First-principles data

According to DFT (LDA), perovskite SrTiO3:Bi,Sc (4 Bi_Sr + 4 Sc_Ti per 8 f.u.) (one quasi-random cell, stress-free, space group Cc, pseudocubic axes a ≤ b ≤ c) (remark: not checked against measurements; omits the quantum motion that keeps real SrTiO3 non-polar; includes local shifts around the defects) has a mean polar displacement of Ti along a of 0.045 Å, a mean polar displacement of Ti along b of 0.128 Å and a mean polar displacement of Ti along c of 0.128 Å.

According to r²SCAN+rVV10, the band of the O-H stretch of hydrogen-bonded OH bonded to Ga and In (one mode per cell) at the reacting site after the step O-SiH3* + H2O → O-SiH2(OH)* + H2 (earlier: SiH3(NiPr2) binds at O-H and loses NiPr2 as HNiPr2) on OH-terminated amorphous InGaZnO4 (6.9 OH nm⁻²) (1.2 nm² cell) (remark: such values missed their lab check in r2SCAN+rVV10; one small patch, and a learned potential made the glass; the product may have lower forms) has a harmonic wavenumber of 3216 cm-1 and a harmonic wavenumber with D in place of H of 2349 cm-1.

According to PBEsol ΔSCF on HSE06 geometries, an added B atom (bonded to 3 N at 1.46 to 1.50 Å; 6.6 Å into the amorphous Si3N4 from the interface) at a Si dangling bond (backed by three N) with B in place of the Si (charge -2; 6.6 Å into the amorphous Si3N4 from the interface) in a stack of SiO2/Si3N4 interface (remark: atoms' shifts narrowly missed their lab check; one small model of the interface; its carriers may lie in a trap of the stack's own) has a core-level B 1s binding energy (from the valence band maximum of amorphous Si3N4, calibrated to one measured line) of 189.80 eV.

According to r²SCAN molecular dynamics, the recoil ejection of H from the surface of β-Si3N4(0001) with 6.0 OH and 6.0 NH per nm² (kick along the outward normal to the H atom, which has 1 H-N bond to the surface and lies 0.69 Å below the highest atom, 1.50 nm² cell at 0 K, one trajectory after a recoil of 5.403 eV) has a rise of the H (at 38.53 fs) of 3.54 Å.